- trigonal Cd$_3$PbS$_3$Se in P3m1, #156: r²SCAN electron band mass 0.31 m_e
- Ge2Bi2Te5 in Cm: GGA-PBEsol (remark: doubtful: the k-points may have missed a band edge, or a crossing of bands) electron band mass 0.16 m_e